optB88-vdW//rev-vdW-DF2 run on SiH3Cl coadsorbed with a pre-existing CH3 adlayer (10.3 per nm²) on Si-terminated C54-TiSi2(111), slab cell with a surface area of 1.36 nm² (remark: the same calculation in rev-vdW-DF2 missed its lab check on clean surfaces; the surface itself rearranges; the layer rearranges into a lower form than its reference; a pose with a barely broken bond is lower; an adsorbed state may be short-lived; the layer has a lower arrangement that the search missed; may include a further rebuilding of the surface) finished: change in adsorption energy from the clean surface (positive if weaker) = -0.03 eV
r2SCAN+rVV10//rev-vdW-DF2 run on HCO on O-precovered Ru(0001) (9.8 O/nm²), slab cell with a surface area of 1.02 nm² (remark: the same calculation in rev-vdW-DF2 missed its lab check on clean surfaces; an adsorbed state may be short-lived) finished: change in adsorption energy from the clean surface (positive if weaker) = 0.47 eV
RPBE//rev-vdW-DF2 run on atomic O adsorbed on Rh(111) precovered with 1.9 (MeCp) per nm², 1.57 nm² cell (remark: the same calculation in rev-vdW-DF2 missed its lab check on clean surfaces; the clean surface's cell may differ in width) finished: change in adsorption energy from the clean surface (positive if weaker) = -0.04 eV
rev-vdW-DF2 run on Al(CH3CH(CH2)CH3)3 adsorbed on Al/Ni-terminated NiAl(110) precovered with 2.4 Me-amd per nm², 1.64 nm² cell, Me-amd: N,N'-dimethylacetamidinate (remark: this method missed its lab check on clean surfaces; it may split as it lands; an adsorbed state may be short-lived; it binds differently on the clean surface) finished: change in adsorption energy from the clean surface (positive if weaker) = 0.49 eV
r2SCAN+rVV10//rev-vdW-DF2 run on SiH2CH3 adsorbed on Si-terminated CoSi2(111) precovered with 3.4 (EtCp) per nm², slab cell with a surface area of 1.49 nm² (remark: the same calculation in rev-vdW-DF2 missed its lab check on clean surfaces; the layer has a lower arrangement that the search missed; the clean surface's cell may differ in width) finished: change in adsorption energy from the clean surface (positive if weaker) = 0.41 eV
optB88-vdW//rev-vdW-DF2 run on SiH2Cl2 adsorbed on Si-terminated NbSi2(10-12) precovered with 9.1 Cl per nm², slab cell with a surface area of 1.53 nm² (remark: the same calculation in rev-vdW-DF2 missed its lab check on clean surfaces; the surface itself rearranges; the layer rearranges into a lower form than its reference; an adsorbed state may be short-lived; it may split as it lands; the layer has a lower arrangement that the search missed; the search may have missed a lower arrangement of the layer; may include a further rebuilding of the surface; it binds differently on the clean surface) finished: change in adsorption energy from the clean surface (positive if weaker) = 0.31 eV
RPBE//rev-vdW-DF2 run on MoBr4 adsorbed on the Si-terminated (110) face of Mo3Si after preadsorption of 7.4 CH3 species per nm², slab cell with a surface area of 1.35 nm² (remark: the same calculation in rev-vdW-DF2 missed its lab check on clean surfaces; it may split as it lands; the layer has a lower arrangement that the search missed; it binds differently on the clean surface) finished: change in adsorption energy from the clean surface (positive if weaker) = 1.94 eV
r2SCAN+rVV10//rev-vdW-DF2 run on H2 on Co/Si-terminated CoSi(100) with 13.7 preadsorbed Si atoms per nm², slab cell with a surface area of 1.17 nm² (remark: the same calculation in rev-vdW-DF2 missed its lab check on clean surfaces; the slab's lower magnetic state isn't used; it binds differently on the clean surface) finished: change in adsorption energy from the clean surface (positive if weaker) = 0.78 eV
rev-vdW-DF2 run on H2 on C6H6-precovered Mo(321) (1.8 C6H6/nm²), slab cell with a surface area of 1.67 nm² (remark: this method missed its lab check on clean surfaces; it may split as it lands; the clean surface's cell may differ in width) finished: change in adsorption energy from the clean surface (positive if weaker) = 0.12 eV
optB88-vdW//rev-vdW-DF2 run on COOH on acac-precovered Ir(111) (1.9 acac/nm²), 1.61 nm² cell, acac: acetylacetonate (remark: the same calculation in rev-vdW-DF2 missed its lab check on clean surfaces; the clean surface's cell may differ in width) finished: change in adsorption energy from the clean surface (positive if weaker) = -0.24 eV
RPBE//rev-vdW-DF2 run on SiHCl3 adsorbed on silicon-terminated RhSi(011) with the MnP structure (lattice axes b < a < c) and a precoverage of 12.6 Si per nm², slab cell with a surface area of 1.58 nm² (remark: the same calculation in rev-vdW-DF2 missed its lab check on clean surfaces; the search may have missed a lower arrangement of the layer; it binds differently on the clean surface) finished: change in adsorption energy from the clean surface (positive if weaker) = 0.01 eV
optB88-vdW//rev-vdW-DF2 run on NiCp(NO) adsorbed on Ni-terminated δ-Ni2Si(100) (axes b < a < c) precovered with 13.4 Si per nm², slab cell with a surface area of 1.05 nm² (remark: the same calculation in rev-vdW-DF2 missed its lab check on clean surfaces; an adsorbed state may be short-lived; an adsorbate's ring lies on the surface, and has nearly left its metal; it binds differently on the clean surface) finished: change in adsorption energy from the clean surface (positive if weaker) = -0.09 eV
RPBE//rev-vdW-DF2 run on Co(CO)4 on Al/Co-terminated CoAl(110) with 14.3 preadsorbed Al atoms/nm², slab cell with a surface area of 0.91 nm² (remark: the same calculation in rev-vdW-DF2 missed its lab check on clean surfaces; an adsorbed state may be short-lived; it may split as it lands; the clean surface was searched harder than the layer) finished: change in adsorption energy from the clean surface (positive if weaker) = 0.57 eV
optB88-vdW//rev-vdW-DF2 run on ScCp2Cl adsorbed on Al/Sc-terminated Al3Sc(111) precovered with 15.3 Al per nm², slab cell with a surface area of 2.03 nm² (remark: the same calculation in rev-vdW-DF2 missed its lab check on clean surfaces; the surface itself rearranges; the layer rearranges into a higher form than its reference, and a lower one may exist; it binds differently on the clean surface) finished: change in adsorption energy from the clean surface (positive if weaker) = -0.41 eV
r2SCAN+rVV10//rev-vdW-DF2 run on AlI3 adsorbed on Al-terminated Al3Ta(110) precovered with 15.1 F per nm², slab cell with a surface area of 1.4 nm² (remark: the same calculation in rev-vdW-DF2 missed its lab check on clean surfaces; the surface itself rearranges; the layer rearranges into a lower form than its reference; it may split as it lands; the layer has a lower arrangement that the search missed; the search may have missed a lower arrangement of the layer; may include a further rebuilding of the surface; it binds differently on the clean surface) finished: change in adsorption energy from the clean surface (positive if weaker) = 1.97 eV
RPBE//rev-vdW-DF2 run on SiH2Cl adsorbed on Si-terminated tetragonal MoSi2(112) precovered with 3.6 (Cp) per nm², 1.65 nm² cell (remark: the same calculation in rev-vdW-DF2 missed its lab check on clean surfaces; an adsorbed state may be short-lived; the search may have missed a lower arrangement of the layer; the clean surface's cell may differ in width) finished: change in adsorption energy from the clean surface (positive if weaker) = 1.27 eV
optB88-vdW//rev-vdW-DF2 run on RuH2(PF3)4 adsorbed on Al-terminated RuAl(100) with 14.9 × 10¹⁴ atoms/cm² of predeposited Al, slab cell with a surface area of 1.61 nm² (remark: the same calculation in rev-vdW-DF2 missed its lab check on clean surfaces; an adsorbed state may be short-lived; the layer is metastable) finished: change in adsorption energy from the clean surface (positive if weaker) = -0.01 eV
r2SCAN+rVV10//rev-vdW-DF2 run on TiCl4 adsorbed on the Al-terminated (110) face of Al3Ti after preadsorption of 5.7 C2H5 species per nm², slab cell with a surface area of 1.4 nm² (remark: the same calculation in rev-vdW-DF2 missed its lab check on clean surfaces; it binds differently on the clean surface) finished: change in adsorption energy from the clean surface (positive if weaker) = 2.08 eV
r2SCAN+rVV10//rev-vdW-DF2 run on Ru(chd)(CO)3 adsorbed on Ru/Si-terminated CsCl-type RuSi(110) precovered with 12.9 Si per nm², 1.7 nm² cell, chd: 1,3-cyclohexadiene (remark: the same calculation in rev-vdW-DF2 missed its lab check on clean surfaces; the clean surface was searched harder than the layer; it binds differently on the clean surface) finished: change in adsorption energy from the clean surface (positive if weaker) = 1.23 eV